DFT results

## Y5ScZn4 [Pmmm]
r²SCAN results
mean Bader charge (Y): 1.30 e
mean Bader charge (Sc): -0.19 e
mean Bader charge (Zn): -1.54 e

## C6Br2F4 [P21/c]
r2SCAN+rVV10 results
mean Bader charge (C): 0.44 e
mean Bader charge (Br): 0.05 e
mean Bader charge (F): -0.68 e

## Mg2Ni3In2 [R-3m]
r²SCAN results
mean Bader charge (Mg): 1.56 e
mean Bader charge (Ni): -1.09 e
mean Bader charge (In): 0.07 e

## intermetallic Ba₃Mg₂Ag₄Zn₂ [P3̄m1]
r²SCAN results
mean Bader charge (Ba): 1.21 e
mean Bader charge (Mg): 1.24 e
mean Bader charge (Ag): -1.35 e
mean Bader charge (Zn): -0.35 e

## intermetallic LaCoAl₄ [Cmcm]
r²SCAN results
mean Bader charge (La): 1.21 e
mean Bader charge (Co): -3.58 e
mean Bader charge (Al): 0.59 e

## cobalt rhodium selenide (CoRhSe₄) [P2/m]
r2SCAN+rVV10 results
mean Bader charge (Co): 0.53 e
mean Bader charge (Rh): 0.29 e
mean Bader charge (Se): -0.21 e

## V2P5 [Pnma]
r²SCAN results
mean Bader charge (V): 1.21 e
mean Bader charge (P): -0.49 e

## Y3ZnGa3Sn2 [P-62m]
r²SCAN results
mean Bader charge (Y): 1.55 e
mean Bader charge (Zn): -0.50 e
mean Bader charge (Ga): -0.46 e
mean Bader charge (Sn): -1.38 e

## L12 Cu₃Zn
r²SCAN results
mean Bader charge (Cu): -0.08 e
mean Bader charge (Zn): 0.23 e

## Ag₂HgSI₂ [Cmc2₁]
r2SCAN+rVV10 results
mean Bader charge (Ag): 0.37 e
mean Bader charge (Hg): 0.55 e
mean Bader charge (S): -0.51 e
mean Bader charge (I): -0.39 e

## scandium cobalt germanide (Sc₃CoGe₂) [Pnma]
r²SCAN results
mean Bader charge (Sc): 1.49 e
mean Bader charge (Co): -0.99 e
mean Bader charge (Ge): -1.73 e

## K₂LiSbBr₆ [R3̄]
r2SCAN+rVV10 results
mean Bader charge (K): 0.87 e
mean Bader charge (Li): 0.91 e
mean Bader charge (Sb): 1.45 e
mean Bader charge (Br): -0.68 e

## manganese selenide (Mn₅Se₈) [P3̄m1]
r²SCAN results
mean Bader charge (Mn): 1.18 e
mean Bader charge (Se): -0.74 e

## intermetallic YScMg₄Zn₂ [P4̄m2]
r²SCAN results
mean Bader charge (Y): 1.18 e
mean Bader charge (Sc): 1.15 e
mean Bader charge (Mg): 0.66 e
mean Bader charge (Zn): -2.47 e

## Yb3SbBr3 [Pm-3m]
r2SCAN+rVV10 results
mean Bader charge (Yb): 1.45 e
mean Bader charge (Sb): -1.87 e
mean Bader charge (Br): -0.83 e

## Y2AgAu6 [C2/m]
r²SCAN results
mean Bader charge (Y): 1.82 e
mean Bader charge (Ag): 0.14 e
mean Bader charge (Au): -0.63 e

## intermetallic Mg₄Au₂Sn [R3̄m]
r²SCAN results
mean Bader charge (Mg): 1.54 e
mean Bader charge (Au): -2.48 e
mean Bader charge (Sn): -1.22 e

## cesium lithium calcium bromide (CsLi₂Ca₂Br₇) [I4/mmm]
r2SCAN+rVV10 results
mean Bader charge (Cs): 0.88 e
mean Bader charge (Li): 0.92 e
mean Bader charge (Ca): 1.55 e
mean Bader charge (Br): -0.83 e

## intermetallic Ba₂IrZn [Amm2]
r²SCAN results
mean Bader charge (Ba): 1.09 e
mean Bader charge (Ir): -1.71 e
mean Bader charge (Zn): -0.47 e

## NaTcH2Cl8 [C2/m]
r2SCAN+rVV10 results
mean Bader charge (Na): 0.89 e
mean Bader charge (Tc): 1.82 e
mean Bader charge (H): 0.36 e
mean Bader charge (Cl): -0.43 e

## Sr₂Pb₂HoCu₃O₈ [P2₁/c]
r2SCAN+U results
mean Bader charge (Sr): 1.62 e
mean Bader charge (Pb): 1.16 e
mean Bader charge (Ho): 2.20 e
mean Bader charge (Cu): 0.91 e
mean Bader charge (O): -1.31 e

## intermetallic La₂Y₂Pt₃ [I2₁3]
r²SCAN results
mean Bader charge (La): 1.39 e
mean Bader charge (Y): 1.70 e
mean Bader charge (Pt): -2.06 e

## lanthanum scandium telluride (LaSc₄Te₆) [Cmcm]
r2SCAN+rVV10 results
mean Bader charge (La): 1.68 e
mean Bader charge (Sc): 1.57 e
mean Bader charge (Te): -1.32 e

## Zr2Pt2InSb [I-42d]
r²SCAN results
mean Bader charge (Zr): 1.75 e
mean Bader charge (Pt): -1.83 e
mean Bader charge (In): 0.21 e
mean Bader charge (Sb): -0.05 e